Simulation summary

amorphous InGaZnO4 (cooled at 3 K/ps), O atom (bonded to 2 Ga and 1 Zn at 1.82 to 1.99 Å), defect-free, quenched sample 5 | r2SCAN (remark: such values missed their lab check; a learned potential made the glass) | oxygen-17 quadrupolar coupling C_Q: 4.26 MHz | quadrupole asymmetry parameter η: 0.54